First-principles data

[optB88-vdW//rev-vdW-DF2] breakdown of CH₂OH already adsorbed on iridium (111) into CH₂* and OH* (remark: the same calculation in rev-vdW-DF2 missed its lab check; further bonds break past the saddle): activation barrier from the adsorbed reactant = 0.71 eV
[harmonic transition-state theory on rev-vdW-DF2] carbon-depositing step CC(CF₃)O* → CF₃CO* + C* on the (0001) face of ruthenium (remark: this method missed its lab check on barriers): log10 of the forward rate constant in s⁻¹ (200 °C) = 7.0, log10 of the forward rate constant in s⁻¹ (300 °C) = 8.0, log10 of the forward rate constant in s⁻¹ (400 °C) = 8.7, log10 of the backward rate constant in s⁻¹ (300 °C, per site at unit coverages) = 6.6
[RPBE//rev-vdW-DF2] the reaction CHNH2* → NH2* + CH* on Si-terminated C54-TiSi2(111) (remark: not checked against measurements): reaction energy (each species adsorbed separately) = -0.79 eV
[transition-state theory on optB88-vdW//r2SCAN+rVV10] amorphous SiO₂ surface with an OH density of 4.1 nm⁻², reaction O-H* + HfCl4 → O-HfCl3* + HCl at a full inhibitor layer of butyltrihydroxysilane (bound by Si(nBu)(OH)3 + H* → SiC4H11O2* + H2O; 2.8 per nm²), less one molecule per cell,, 1.45 nm² supercell, gas pressure 10 Pa (remark: not checked against measurements; one patch of a glass that a learned potential made; the slab has a lower form; with estimated vibrations): Arrhenius activation energy of desorption of the gaseous product (250 °C) = 0.34 eV, log10 of the rate constant of desorption of the gaseous product in s⁻¹ (250 °C) = 12.3
[scalar-relativistic PBE0] single gas-phase pair of neutral P and Rb atoms, ΔE = E_pair − ΣE_atom, lowest electronic state identified (remark: not checked against measurements): interaction energy (0.2 Å apart) = 10357.5 eV, interaction energy (0.25 Å apart) = 6379.1 eV, interaction energy (0.3 Å apart) = 4150.4 eV, interaction energy (0.35 Å apart) = 2848.2 eV, interaction energy (0.4 Å apart) = 2048.1 eV, interaction energy (0.45 Å apart) = 1518.7 eV
[RPBE//rev-vdW-DF2] Rh(cyclo-CCHCHCHCH)(CO)₂* → Rh(CO)₂* + cyclo-CCHCHCHCH* on Rh(111) (remark: this method puts whole depositions too far uphill; a ligand is bound by another atom than usual): reaction energy (each species adsorbed separately) = 0.62 eV
[optB88-vdW//rev-vdW-DF2] breakdown of Si(CH₃)(CHCH₂) already adsorbed on copper (111) into SiCHCH₂* and CH₃* (remark: the same calculation in rev-vdW-DF2 missed its lab check): activation barrier from the adsorbed reactant = 1.20 eV
[PBE0-D3(BJ)//ωB97X-D3(BJ)] the gas-phase ion-pair formation e⁻ + CoCl2(NMe3) → CoCl(NMe3)⁺ + Cl⁻ + e⁻ (remark: not checked against measurements): thermochemical threshold energy at 0 K = 7.15 eV
[rev-vdW-DF2] CN overlayer on HfN(100) with both Hf and N exposed, periodic surface cell of 1.03 square nanometres: work function (4.9 per nm²) = 5.39 eV, mean Bader charge per adsorbate (4.9 per nm²) = -0.76 e, work function (5.8 per nm²) = 5.57 eV, mean Bader charge per adsorbate (5.8 per nm²) = -0.74 e, work function (6.8 per nm²) = 6.25 eV, mean Bader charge per adsorbate (6.8 per nm²) = -0.71 e
[RPBE//rev-vdW-DF2] AlHF* → AlH* + F* on Al/Co-terminated CoAl(110) (remark: this method puts whole depositions too far uphill): reaction energy (each species adsorbed separately) = 1.56 eV
[HSE06] wurtzite AlN with Sr on 12.5% of the cation sites and Sn on 12.5% of the cation sites, stress-free, one quasi-random Al36Sr6Sn6N48 cell (remark: not checked against measurements): lattice constant a = 3.259 Å, lattice constant c = 5.206 Å
[CCSD(T)-corrected RPA+rSE//r2SCAN+rVV10] pyridine adsorbed on β-Si3N4(0001) with 6.0 OH and 6.0 NH per nm², coverage 0.67 per nm², intact (remark: not checked against measurements; the surface is metastable, as it has a lower form): adsorption energy (negative if bound) = -0.70 eV
[HSE06 (relaxed in HSE06)] interstitial Cl in non-crystalline Ga-Zn oxide of metal ratio Ga:Zn = 1:5, site that at charge -1 holds Cl as chloride bridging three Zn cations at 2.33, 2.46 and 2.58 Å, Fermi energy at the conduction band bottom, half of one Cl₂ molecule as reference (remark: a learned potential made the glass; not checked against measurements; one site in one model; includes a lasting rearrangement of the glass): formation energy (charge -1) = -1.11 eV
[PBE0-D3(BJ)] gas-phase reaction Zr(MeCp)2Me(OMe) + NH3 → Zr(MeCp)2(NH2)(OMe) + CH4: magnitude of the transition state's imaginary frequency = 1341 cm-1, N-H distance in the transition state (breaking bond) = 1.316 Å, Zr-C distance in the transition state (breaking bond) = 2.588 Å, C-H distance in the transition state (forming bond) = 1.384 Å, Zr-N distance in the transition state (forming bond) = 2.309 Å
[DD-r2SCAN] InGaZnO4 (P2/m), P on O's site, with its cations ordered, on the O site with 3 In + 1 Zn neighbours at a mean 2.12 Å, net spin 0 μB at charge +7 and 1 μB at charge +6, in a metastable form at charge +6 (remark: it has rearranged away from the named sites; one charge is never the lowest (negative U); an unsure charge correction; from an extrapolated curve; such values missed their lab check): relaxation energy (charge +6, from the geometry of charge +7) = 1.08 eV, Huang Rhys factor (charge +6, from the geometry of charge +7) = 48
[optB86b-vdW] a bilayer of H-MoSTe (Te-Mo-S from the bottom) on MoSe2 midway between AbA BaB and AbA CbC stacking, sites lettered from the bottom, anions in capitals, strained to a common lattice (remark: not checked against measurements): electrostatic potential step (vacuum above minus below) = -1315.3 mV
[RPBE//rev-vdW-DF2] IrSi (Pnma), (201) surface, outer planes as cut: Si/Ir/IrSi/IrSi at depths of 0.0/0.4/0.6/1.6 Å, axes: 5.6 × 3.3 × 6.3 Å (remark: not checked against measurements): surface energy = 2.20 J/m2
[r2SCAN] diamond-cubic germanium (Fd3̄m), H hopping between interstitial positions, path: the lowest for long-range travel, charge +1 (remark: this method missed its lab check): lowest principal value of the saddle's elastic dipole less the ground state's orientation average (positive if it expands the crystal) = -3.0 eV, middle principal value of the saddle's elastic dipole less the ground state's orientation average (positive if it expands the crystal) = -2.5 eV, highest principal value of the saddle's elastic dipole less the ground state's orientation average (positive if it expands the crystal) = -1.3 eV
[a collision-limit estimate on ωB97M-V//PBE0-D3(BJ)] gas-phase reaction LaCp2(vinyl) → LaCp2 + vinyl (remark: not checked against measurements): log10 of an upper bound on the high-pressure rate constant in s⁻¹ (200 °C) = -19.3, log10 of an upper bound on the high-pressure rate constant in s⁻¹ (300 °C) = -12.7, log10 of an upper bound on the high-pressure rate constant in s⁻¹ (400 °C) = -8.1
[PBEsol ΔSCF on r2SCAN geometries] zincblende gallium monoarsenide, O dopant on an As site next to a Si dopant on a Ga site (O_{As}–Si_{Ga}), charge +2, atom: Si with 1 O at 1.63 Å and 3 As at 2.40 to 2.48 Å, part of the defect (remark: such values missed their lab check; one k-point can split like atoms by about 0.3 eV; the frozen core may make Si's shifts 10 to 20% too large; less sure, as charge may have moved towards the hole): core-level Si 2p binding-energy shift (relative to Si on Ga's site at charge +1) = 0.48 eV
[ωB97M(2)//PBE0-D3(BJ)] gas-phase reaction N2O → N2 + O (remark: not checked against measurements): reaction enthalpy at 298 K = 165.2 kJ/mol
[HSE06] bixbyite diindium trioxide (Ia3̄), Ca dopant on an In site (Ca_{In}), charge +1, spin 1, on the In site with 6 O at a mean 2.18 Å, about Ci symmetry, nucleus: O with 4 In at 2.14 to 2.32 Å, 2.68 Å from the atom with the most spin, mean of 2 alike (remark: a lower, rearranged state exists): principal ¹⁷O hyperfine value (smallest in size) = 2.33 MHz, principal ¹⁷O hyperfine value (middle in size) = 2.62 MHz, principal ¹⁷O hyperfine value (largest in size) = -28.6 MHz, core-polarization part of the isotropic ¹⁷O hyperfine coupling = 9.06 MHz
[r2SCAN+rVV10] Si-doped o-HfO₂ (Pca2₁) at 6.25% of the cation sites, with the dopants layered in successive adjacent cation planes perpendicular to b, at zero stress, Hf₃₀Si₂O₆₄ supercell without domain walls, tensor axes: 1 long axis, 3 along P (P = 0 in fluorite) (remark: not checked against measurements; linear only in small strains): elastic constant C11 = 322 GPa, elastic constant C22 = 380 GPa, elastic constant C33 = 408 GPa, elastic constant C23 = 137 GPa, elastic constant C13 = 102 GPa, elastic constant C12 = 135 GPa
[harmonic transition-state theory on r2SCAN+rVV10//rev-vdW-DF2] surface reaction CH₃OH(ads) + O(ads) → CH₃O(ads) + OH(ads) on Mo(111) (remark: the same calculation in rev-vdW-DF2 missed its lab check on barriers): log10 of the backward rate constant in s⁻¹ (300 °C, per site at unit coverages) = 7.7
[PBEsol] S on the Si site at the (111) twin boundary in MnP-type NiSi, number of solute atoms per unit GB area = 0.88 nm⁻² (remark: not checked against measurements): segregation energy from the same sort of site in bulk NiSi (negative if bound) (most stable site) = -0.55 eV
[ωB97M-V//r2SCAN+rVV10] otherwise H-covered Si(001)-2×1, reaction Cl* + H* → HCl(g) (recombinative desorption; both atoms leave one Ge atom) with both atoms from the first of two neighbouring top atoms that aren't dimerised (GeH-Cl and GeH-H), 2.36 nm² cell (remark: not checked against measurements): reaction energy (to the separated products) = 1.60 eV, reaction energy (to the adsorbed products, before desorption) = 1.39 eV, desorption energy of the gaseous product = 0.20 eV
[r2SCAN+rVV10] wurtzite AlN containing 50 at.% gallium relative to total cations, σ = 0, single SQS configuration, Al₂₄Ga₂₄N₄₈ (remark: this method missed its lab check): optical permittivity perpendicular to c = 4.73, optical permittivity along c = 4.90
[transition-state theory on r2SCAN+rVV10] bare TiN(100) surface, reaction [C4H9S]* + WF6 → F* + [C4H9S]WF5 at a full inhibitor layer of butanethiol (bound by BuSH → C4H9S* + ½ H2; 5.6 per nm²), 1.78 nm² supercell, gas pressure 10 Pa (remark: not checked against measurements; from a constrained structure, not a true saddle; in the adsorbed product the ligand only bridges to the surface; other bonds change too; the constraint may raise the top; the reference layer relaxed to a lower form; the top may be a constrained point on the way into the layer; with estimated vibrations): log10 of the reverse rate constant in s⁻¹ (400 °C) = 8.6
[transition-state theory on RPBE with PBEsol's prefactor] a single Ru adatom on Pd(100) (remark: the same calculation in r2SCAN+rVV10 missed its lab check on barriers; the slab's magnetism may be an artefact; the prefactor is assumed, and may be tenfold off): rate per path of exchange with a surface atom (25 °C) = 16000 s⁻¹, rate per path of exchange with a surface atom (100 °C) = 760000 s⁻¹, rate per path of exchange with a surface atom (250 °C) = 6.1e+07 s⁻¹, rate per path of exchange with a surface atom (400 °C) = 6.9e+08 s⁻¹
[r2SCAN-D4//ωB97X-D3(BJ)] Br atom loss from gaseous AlF₂Br to form AlF₂ (remark: not checked against measurements): bond dissociation energy at 0 K = 4.23 eV
[r2SCAN+rVV10] Mg/Sn co-doped rocksalt AlN with 4.17% Mg and 4.17% Sn on the cation sites, σ = 0, single SQS configuration, Al₄₄Mg₂Sn₂N₄₈: effective coordination number of N = 5.9, mean bond length of N = 2.033 Å
[rev-vdW-DF2 on r2SCAN+rVV10 geometries] one Ar atom on free-standing graphene with a divacancy whose 4 rim atoms are replaced by N (remark: r2SCAN+rVV10 missed its lab check on the few such cases measured; partly strain, at r2SCAN+rVV10's lattice constant): energy relative to the free gas (at the transition state for passing through) = 6.01 eV, barrier to pass through the sheet from its physisorption well = 6.13 eV